compound, space group, expt., method, remark, ΔHf [eV atom⁻¹]
ordered BaCaSi0.5Ge0.5S4, Pm, -, DFT-LDA, doubtful: it includes the strain energy of another functional's geometry, -1.6
Ni2Al3, Cmmm, "Ni2Al3 (hexagonal, P-3m1): formation enthalpy = -282.4 kJ/mol (298 K)", TM, doubtful: it includes the strain energy of another functional's geometry, -0.5
Cu8WCr, P2/m, -, HSE06 hybrid DFT, -, 0.3
ordered TaTe1.5Se0.5, P-3m1, -, rVV10, -, -0.3
ScPS2, C2/c, -, HSE06 hybrid DFT, doubtful: it includes the strain energy of another functional's geometry, -0.9
ilmenite-type ZnTiO3, R-3, "formation enthalpy = -309.1 kcal/mol, or -2.681 eV/atom (298 K)", r2SCAN+rVV10, -, -2.7
FeRbS2, C2/c, -, MACE-MPA-0 (machine-learned potential), -, -0.8
MoZrS2Te2, P-6m2, -, rVV10, -, -0.9
La2Au4Zn3Cd, C222, -, OFR2, doubtful: it includes the strain energy of another functional's geometry, -0.6
YPd2CuGa2, P-3m1, -, optB88-vdW, -, -0.6
PbRu2O6, P-31m, -, SOGGA, -, -1.0
NbHf2LaO8, I-4, -, DFT (PBEsol), -, -3.3
AgGeSiP3, Cm, -, DFT (PBEsol), -, -0.1
LiInK2TeSe, I2_12_12_1, -, HSE06 hybrid DFT, -, -0.9
PdPtTe4, P-3m1, -, WC, doubtful: it includes the strain energy of another functional's geometry, -0.4
MoReSi, P-62m, -, DFT (PBEsol), -, -0.3
Al2Ga2In2Sb5As, P1, -, DFT-LDA, -, -0.2
ZnAuSrBa, R3m, -, SevenNet-l3i5 (machine-learned potential), -, -0.6
Al4CuRh, P4/mcc, -, HSE06 hybrid DFT, -, -0.5
ordered In0.25Ga0.5Al0.25As, Pmm2, -, MACE-MPA-0 (machine-learned potential), -, -0.3
HfBaN2, P4/nmm, -, PET-OMAD-S (machine-learned potential), -, -1.5
Ga2Mg2O5, R3m, -, HSE06 hybrid DFT, doubtful: it includes the strain energy of another functional's geometry, -2.2
TiW4C5, P-6m2, -, r2SCAN-L, -, -0.2
Ti2Ni2Pd, C2/m, -, PET-OMat-S (machine-learned potential), -, -0.4